DFT results

Q: What does HSE06 (partly with r2SCAN force constants) + T-matrix and Boltzmann transport give for vanadium replacing C in 4H-CSi (4H, C(k) site, q = +3, off-center V (vacancy-interstitial-like), no phonon-carrier scattering, n$_{def}$ = 1×10²⁰ cm⁻³, orientational average) (remark: the same calculation in r2SCAN missed its lab check on dopants that give free carriers; from a small supercell, whose images affect the defect strongly)?
A: The phonon thermal conductivity at 300 K with the defect's mass mismatch but unchanged force constants is 269 W/m·K.

Q: What does r2SCAN+rVV10 give for a surface O atom (bonded to 3 Al, and to Hf of the adsorbate; level with the adsorbate-free surface's top heavy atom) beside the adsorbed product of the step HfCl3* → HfCl2* + Cl* (earlier: HfCl4 dissociates at its bond to Cl) on bare α-Al2O3(0001) (coverage 0.73 per nm²) (remark: the product may have lower forms)?
A: The minimum O–Al bond length is 1.85 Å, the length of the longest oxygen–aluminum bond is 2.11 Å and the O(surface)-Hf(adsorbate) bond distance is 2.14 Å.

Task: estimate the transition-state theory on optB88-vdW//r2SCAN+rVV10 result for the reaction Mo(CO)6 → Mo(CO)5* + CO at a full inhibitor layer of acetylacetone (enol) (bound by Hacac + NH2* → C5H7O2* + NH3; 3.4 per nm²), less one molecule per cell, on a-Si$_{3}$N$_{4}$ surface bearing 4.3 NH$_{2}$ groups and 4.3 NH groups per nm² (surface cell area 1.16 nm², p = 10 Pa) (remark: not checked against measurements; from a constrained structure, not a true saddle; its edge-sharing tetrahedra may be unusually reactive; one patch of a glass that a learned potential made; the slab has a lower form; with estimated vibrations).
Answer: lg(r$_{net}$ / s⁻¹) per site, competing pathways excluded, T = 150 °C -14.2, lg(r$_{net}$ / s⁻¹) per site, competing pathways excluded, T = 250 °C -11.6 and lg(r$_{net}$ / s⁻¹) per site, competing pathways excluded, T = 350 °C -9.7

Task: estimate the optB88-vdW//rev-vdW-DF2 result for the reaction SiIOC(CH3)(CHC(CH3)(O))* → acac* + SiI* on Si-terminated IrSi(011) (axes b < a < c) (acac: acetylacetonate) (remark: not checked against measurements; an adsorbate has partly split).
Answer: energy change of the surface reaction, each species adsorbed on its own 0.85 eV

Task: estimate the LAK on r2SCAN geometries result for an In atom (neighbours O at 2.13, 2.23, 2.24, 2.25, 2.26 and 2.29 Å; nearest metal Ga at 3.34 Å; 2.57 Å from the defect) at interstitial H (charge +1; as a hydroxyl; nearest metals In at 2.6 Å, Zn at 2.6 Å, In at 2.6 Å, In at 2.6 Å and In at 2.7 Å) in amorphous indium gallium zinc oxide with an atomic ratio of In:Ga:Zn = 5:1:3 (remark: such values missed their lab check, which had only other elements; a learned potential made the glass).
Answer: ¹¹⁵In nuclear quadrupole coupling constant (C_Q) 128 MHz and asymmetry parameter η of the electric field gradient tensor 0.19

Q: What does transition-state theory on rev-vdW-DF2//r2SCAN+rVV10 give for the reaction Si-H* + CoCp2 → Si-Co(C5H5)* + CpH (ligand exchange on a hydrogen-ended surface) on H-passivated Si(100)-(2×1), each dimer atom bonded to one H (slab model with a 1.18 nm² lateral cell) (remark: not checked against measurements; a spin crossing wasn't calculated; the products lie above the transition state)?
A: The log10(k/s⁻¹) from the adsorbed state at 100 °C is -5.5, the log10(k/s⁻¹) from the adsorbed state at 200 °C is -1.5, the log10(k/s⁻¹) from the adsorbed state at 300 °C is 1.0 and the log10(k/s⁻¹) from the adsorbed state at 400 °C is 2.8.

Q: What does optB88-vdW//r2SCAN+rVV10 give for bis(cyclopentadienyl)dimethylhafnium adsorbed on a full inhibitor layer of acetylacetone (enol) (bound by Hacac + OH* → C5H7O2* + H2O; 3.3 per nm²), less one molecule per cell, on amorphous HfO2 with 6.7 OH per nm² (1.19 nm² cell) (remark: not checked against measurements; one patch of a glass that a learned potential made)?
A: The adsorption energy for molecular (undissociated) adsorption, negative if favorable is -0.80 eV.

Task: estimate the TASK on r2SCAN geometries result for heavily doped InP (F-43m) with 3.12% substitution of P by Te ([Te] = 6.1×10²⁰ cm⁻³) (neutral dopant repeated periodically, cell clamped at the dopant-free r2SCAN+rVV10 lattice, SO coupling ignored) (remark: not checked against measurements).
Answer: E$_{V}$(doped) − E$_{V}$(undoped) with the host cores aligned -0.043 eV, spectral weight retained by the valence band edge 99 %, atom-projected weight of Te at the valence band edge E$_{V}$ 2.8 %, shift of the conduction band minimum on doping, referenced to the host atomic cores -0.049 eV, band-unfolding weight of the CBM state 97 % and tellurium character of the conduction band edge 0.6 %

Q: What does ωB97M-V//ωB97X-D3(BJ) give for the gas-phase ion-pair formation e⁻ + HfCl(OMe)2 → HfCl(OMe)⁺ + OCH3⁻ + e⁻ (remark: not checked against measurements)?
A: The thermochemical threshold at 0 K is 10.40 eV.

Q: What does RPBE//r2SCAN+rVV10 give for the reaction O-H* + O-Hf(NEt2)3* → (O)2Hf(NEt2)2* + HNEt2 (later ligand exchange; following O-H* + Hf(NEt2)4 → O-Hf(NEt2)3* + HNEt2; the grafted Hf is bonded to one O of the surface) on amorphous SiO2 with 4.1 OH per nm² (1.45 nm² cell) (remark: not checked against measurements; may be largely strain; one patch of a glass that a learned potential made)?
A: The reaction energy to the separated products is -0.70 eV, the energy of reaction to the adsorbed products (desorption not included) is -0.07 eV and the E$_{des}$ (product) is -0.62 eV.

Q: What does HSE06 on r2SCAN geometries give for an O atom (bonded to 1 In, 1 Ga and 2 Zn at 1.83 to 2.23 Å) in amorphous InGaZnO4 (defect-free, quenched sample 8) (remark: such values missed their lab check; a learned potential made the glass)?
A: The ¹⁷O quadrupole coupling constant (C_Q) is 3.22 MHz.

Q: What does ωB97M-V/SMD//B3LYP-D4 give for the third intermediate in the aqueous cleavage of the Si-O bond of SiF3-OPO(OH)2 (a cluster model of phosphosilicate glass) by HF2⁻ (3 further explicit waters, etchant at 1 mol/L, associative path; at this point: adduct)?
A: The Si-O WBO (bond to leaving group) is 0.51, the net atomic charge of the silicon centre from intrinsic atomic orbitals is 1.98 e and the IAO-derived partial atomic charge on the O being displaced is -0.98 e.

Q: What does PBEsol on r2SCAN geometries give for the coherent twin boundary on (111) in AlAs (F-43m) (a rotation twin) (remark: not checked against measurements)?
A: The fault energy per unit area is 7.1 mJ/m².

Task: estimate the GGA-PBEsol result for charge-compensated Ca-doped tetragonal Hf$_{0.5}$Zr$_{0.5}$O$_{2}$ (P42/nmc) with Ca on 3.12% of cation sites and vacancies on 1.56% of O sites (coherent with the (111) plane of the polar phase at -2% biaxial strain, in its own most stable orientation, one SQS supercell (Zr$_{16}$Hf$_{15}$CaO$_{63}$)) (remark: the same calculation in r2SCAN+rVV10 missed its lab check; the tetragonal cell is distorted, and is tetragonal only on average).
Answer: relative energy with respect to the ferroelectric Pca2_1 film 10.6 meV per formula unit

Task: estimate the RPBE result for S substituting for Si at the coincidence interface of tetragonal MoSi2(110) with Ti(0001) (A = 0.71 nm² per solute, coincidence lattice of 4:9 surface meshes, azimuthal rotation 0.1°, Ti strained by 2.8% and 2.5%) (remark: the same calculation in r2SCAN missed its lab check; an idealized interface, with no sites tried inside the Ti; a lower structure may exist; a lower, rearranged form isn't counted; the conductor would break within itself first).
Answer: Δ(2γ_int) per solute atom in the Rice-Wang model, solute on the Ti fracture surface (negative = embrittling) -2.48 eV

Task: estimate the rev-vdW-DF2 result for the reaction Ni(CO)4* → Ni(CO)3* + CO* on Al/Ni-terminated NiAl(110) precovered with 6.4 CO per nm² (slab area 0.94 × 10⁻¹⁴ cm² per cell).
Answer: d$_{TS}$(Ni-C), breaking bond 2.13 Å, ν‡ (magnitude of the imaginary frequency, fixed slab) 82 cm^-1, q$_{Bader}$(ads) at the TS -0.88 e and zero-point energy correction to the forward activation energy -0.04 eV

Task: estimate the PBE0-D3(BJ)//ωB97X-D3(BJ) result for the gas-phase dissociation WF6(SMe2) → WF6 + Me2S (remark: not checked against measurements).
Answer: bond dissociation energy at 0 K 0.18 eV

Task: estimate the ωB97M-V/SMD//B3LYP-D4 result for SiF$_{3}$–OSi(OH)F$_{2}$ + H$_{3}$O⁺(aq) (Si–O acid hydrolysis, SiO$_{2}$ cluster model) (associative attack at 1 molar etchant, with 3 more water molecules included explicitly) (remark: this method missed its lab check; probably too high, as the hydronium must stay beside the bond).
Answer: ΔG‡ at 25 °C (maximum rise in G from the reactants or any prior minimum) 71.4 kJ mol⁻¹, common logarithm of the transition-state theory (TST) rate per bond per second in 1 molar etchant at 25 °C 0.3 and dilute-limit log k at 25 °C (k = second-order Eyring rate constant per bond in M⁻¹ s⁻¹) 0.3

Task: estimate the r²SCAN result for a Zn atom (bonded to 5 O at 1.97 to 2.29 Å) in amorphous indium gallium zinc oxide with an atomic ratio of In:Ga:Zn = 1:1:2 (quenched sample no. 6, free of defects) (remark: such values missed their lab check; a learned potential made the glass).
Answer: ⁶⁷Zn NQCC (C_Q) 30.9 MHz and asymmetry parameter η of the electric field gradient tensor 0.63

Task: estimate the a collision-limit estimate on r2SCAN-D4//PBE0-D3(BJ) result for the gas-phase reaction AsMe2Ph → AsMe2 + Ph (remark: not checked against measurements).
Answer: log10 of the upper limit to the high-pressure-limit rate constant (s⁻¹) at 200 °C -12.4, log10 of the upper limit to the high-pressure-limit rate constant (s⁻¹) at 300 °C -6.9 and log10 of the upper limit to the high-pressure-limit rate constant (s⁻¹) at 400 °C -3.0

Q: What does CCSD(T)//ωB97X-D3(BJ) give for the gas-phase dissociation CoCl(CO)2 → CoCl(CO) + CO (remark: not checked against measurements)?
A: The bond dissociation energy at 0 K is 0.96 eV.

Task: estimate the r²SCAN result for molecular O$_{2}$ at an interstitial site in a-Ga$_{2}$O$_{3}$ (q = 0, O$_{2}$ (triplet), no M–O bonds (M = metal)) (remark: a learned potential made the glass).
Answer: oxygen–oxygen bond length 1.205 Å, highest local vibrational mode frequency of the defect (harmonic, frozen host) 1571 cm^-1 and mean atoms-in-molecules (AIM) charge of that oxygen -0.06 e

Q: What does scalar-relativistic Hartree-Fock give for the Cu + Sn system (two neutral atoms in free space) (collision: head-on, energy: CM frame, electronic state: lowest found) (remark: not checked against measurements)?
A: The closest-approach distance at 1000 eV is 0.625 Å and the closest-approach distance at 3000 eV is 0.4519 Å.

Task: estimate the r²SCAN result for w-Al$_{0.67}$Sc$_{0.33}$N:Ga with Ga at 8.33% of cation sites ((0001) film, +1% biaxial strain, one Al$_{28}$Sc$_{16}$Ga$_{4}$N$_{48}$ SQS) (remark: not checked against measurements).
Answer: basal-plane static dielectric constant at fixed strain 9.77 and static relative permittivity ε$_{r}$ along c at constant strain 13.93

Task: estimate the GGA-PBEsol result for a single Co adatom on one layer of pseudomorphic Ni on Ru(0001) (remark: the added element's arrangement is assumed).
Answer: hcp−fcc hollow-site energy difference -0.239 eV

Task: estimate the DD-RSH-CAM result for the point defect Al$_{Zr}$ in tetragonal O$_{2}$Zr (remark: this charge state isn't settled).
Answer: nearest-neighbor Al-O distance (charge state +3) 1.80 Å, displacement of Al from the lattice site in charge state +3 0.78 Å, nearest-neighbor Al-O distance (charge state +2) 1.79 Å, displacement of Al from the lattice site in charge state +2 0.72 Å, nearest-neighbor Al-O distance (charge state +1) 1.81 Å and displacement of Al from the lattice site in charge state +1 0.59 Å

Q: What does detailed balance with unit sticking on r2SCAN+rVV10//rev-vdW-DF2 give for Al(C$_{2}$H$_{5}$)Cl$_{2}$ adsorbed on the Al/Ir termination of IrAl(110) (remark: the same calculation in rev-vdW-DF2 missed its lab check on binding energies)?
A: The log₁₀ of the desorption rate coefficient in s⁻¹ at 200 °C is -5.5, the log₁₀ of the desorption rate coefficient in s⁻¹ at 300 °C is -1.5 and the log₁₀ of the desorption rate coefficient in s⁻¹ at 400 °C is 1.3.

Q: What does rev-vdW-DF2 give for H_ad on the (111) face of Rh (H areal density 1.8 nm⁻², minimum-energy site)?
A: The h_H above the clean-surface top atomic plane is 1.00 Å, the shortest d(H–Rh) is 1.86 Å and the partial charge on H from Bader analysis is -0.15 e.

Task: estimate the CCSD(T)//ωB97X-D3(BJ) result for gaseous FeBr2 (name: iron dibromide) (remark: not checked against measurements).
Answer: vertical ionization energy 9.87 eV, adiabatic ionization energy 9.73 eV, E(neutral) − E(anion) with both at the neutral equilibrium geometry 2.09 eV, adiabatic electron affinity 2.10 eV and vertical detachment energy (VDE) of the anion 2.14 eV

Task: estimate the DD-RSH-CAM result for interstitial Mg in alpha-As2Te3 (C2/m) (remark: a lower state may be missing; the guest may have taken a host atom's site; spin-orbit coupling matters here, and is left out; this method missed its lab check).
Answer: transition level (0/+2) above E$_{v}$ 0.60 eV and transition level (0/+2) below E$_{c}$ 0.01 eV

Q: What does optB88-vdW//r2SCAN+rVV10 give for HfCl4 adsorbed on a full inhibitor layer of bis(dimethylamino)dimethylsilane (bound by SiMe2(NMe2)2 → SiC4H12N* + C2H6N*; 1.3 per nm²), less one molecule per cell, on W (110), bare (1.48 nm² of surface per supercell) (remark: not checked against measurements)?
A: The adsorption energy for molecular (undissociated) adsorption, negative if favorable is -2.58 eV.

Task: estimate the rev-vdW-DF2 result for the reaction Ta((CH3)3CN)* → Ta(CH3C(CH2)(CH3)N)* + H* on Al-terminated Al3Ta(110) (remark: the barrier may be too low, as DFT didn't follow the whole path).
Answer: d$_{TS}$(C-H), breaking bond 1.51 Å, ν‡ (magnitude of the imaginary frequency, fixed slab) 1034 cm^-1, q$_{Bader}$(ads) at the TS -1.47 e and zero-point energy correction to the forward activation energy -0.16 eV